At the PET-OMAD-S (machine-learned potential) level, ZnInGaSe3Te in P1 (uniaxial [100] strain of +1.2%) shows a strain energy per atom of 0.378 meV atom⁻¹ and a uniaxial stress (tension positive) of 0.383 GPa.